First-principles data

| Compound | Symmetry | Case | Functional | Remark | Result |
|---|---|---|---|---|---|
| Na₂MoBr₆ | #148 | [112̄0] axis strained by -4.5%, remaining dimensions unchanged | SOGGA | - | density of states within about 0.2 eV of the Fermi level 0.584 states/eV per atom; spin polarisation near the Fermi level 100 %; largest spin moment on one atom 1.690 μB |
| PdAu₂Zn₂ | #166 | - | LAK | - | density of states within about 0.2 eV of the Fermi level 0.213 states/eV per atom |
| ZnIn2 | Cmmm | on the lattice of MgIn2 | DFT-HSE06 | - | density of states within about 0.2 eV of the Fermi level 0.390 states/eV per atom |
| AgCuSn₂ | #123 | - | WC | doubtful | density of states within about 0.2 eV of the Fermi level 0.339 states/eV per atom; mean Fermi velocity 9.985 10⁵ m/s |
| Mg₃Pt₂CuGa₃ | #189 | - | r2SCAN+SOC | doubtful | density of states within about 0.2 eV of the Fermi level 0.362 states/eV per atom |
| Mg4PdIn | I422 | - | DFT-PBEsol | - | density of states within about 0.2 eV of the Fermi level 0.331 states/eV per atom |
| Hf₂V₃Co | #166 | [112̄0] axis strained by +2%, remaining dimensions unchanged | HSEsol | - | density of states within about 0.2 eV of the Fermi level 0.304 states/eV per atom; energy relative to the unstrained cell 4.948 meV/atom; uniaxial stress, positive in tension 5.307 GPa |
| CoBiTe | #31 | - | DFT-HSE06 | - | density of states within about 0.2 eV of the Fermi level 0.217 states/eV per atom |
| CaAuZn₂Si | #107 | - | GAM | - | density of states within about 0.2 eV of the Fermi level 0.328 states/eV per atom |
| W₄Nb₃ | #160 | - | r2SCAN+D3(BJ)-ATM+SOC | - | density of states within about 0.2 eV of the Fermi level 0.500 states/eV per atom |
| RuNi₂Si₃ | #123 | - | DFT-r2SCAN | - | density of states within about 0.2 eV of the Fermi level 0.259 states/eV per atom |
| CaZnIn | #12 | - | DFT-PBEsol | - | density of states within about 0.2 eV of the Fermi level 0.390 states/eV per atom; Drude plasma energy (mean over directions) 4.151 eV; resistivity times mean free path, ρλ (mean over directions) 19.30 10⁻¹⁶ Ω m² |